According to HSE06, rhombohedral CsLuS2 (cesium lutetium sulfide) (space group R-3m) has a theoretical Eg^dir of 3.75 eV and a theoretical band gap including spin-orbit coupling of 2.90 eV.